{"formula": "Cr4CoNiB4", "sg": "Pmmm", "case": "+2% biaxial strain in the (100) plane, other dimensions held", "xc": "GGA-PBEsol", "theoretical energy band gap [eV]": 0.00}
{"formula": "Fe7Ni", "sg": "Pmmm", "case": "-2.25% biaxial strain in the (001) plane, other dimensions held", "xc": "r²SCAN", "total magnetic moment per atom [μB per atom]": 2.43}